DFT results

amorphous 62SiO2–38MgO (mol%) was studied in DFT (r2SCAN) (remark: a learned potential made the glass), where its formation energy equals -2.910 eV/atom.